Formula, Space group, System, Theory, Remark, Result
SrCo₂Al₉, Cmc2₁, -, r2SCAN, -, shear modulus 57 GPa; Young's modulus 142 GPa
Zn₅Ga₂₀O₂N₂₂, Imm2, -, r2SCAN, -, bulk modulus 122 GPa
BaBi₄Sn₄O₁₅(001), Cmc2₁, -, r2SCAN, may be polar, surface energy 0.79 J/m2
zirconium monoxide, C2/m, -, r2SCAN, -, net moment 0.00 μB/atom
SrMgZn2O4, Cm, -, r2SCAN, -, shear modulus 28.1 GPa; Young's modulus 77.5 GPa
MgZrFe₄, F4̄3m, -, r2SCAN, -, bulk modulus 111 GPa
Mg₆GaGe₂(202̄1), P6̄2m, -, r2SCAN, -, surface energy 0.81 J/m2
MgAl2SiP4, I-42m, temperature: 300, Boltzmann equation in the hybrid HSE06, -, "mean lattice thermal conductivity at 300 K by the Boltzmann equation in HSE06 43.44 W/(m K); lattice thermal conductivity in its worst direction at 300 K by the Boltzmann equation in HSE06 42.98 W/(m K); ratio of the best direction's lattice thermal conductivity to the worst's at 300 K by the Boltzmann equation in HSE06 1.02; mean width of the phonons, as a share of their frequency, at 300 K by the Boltzmann equation in HSE06 0.40 %; share of the lattice thermal conductivity that is tunnelling between modes at 300 K by the Boltzmann equation in HSE06 0.37 %"